Simulation summary

With r2SCAN+rVV10, we obtain for the clean (110) surface of rutile-phase SnO2 following HBr adsorption to a coverage of 2.3 molecules/nm² (1.29 nm² supercell) (remark: from a provisional projection; sensitive to the slab's thickness) a mean Br-Sn ICOHP for added Br bonded to 1 Sn of -4.63 eV and a mean Br-Sn bond order (ICOBI) for added Br bonded to 1 Sn of 0.69.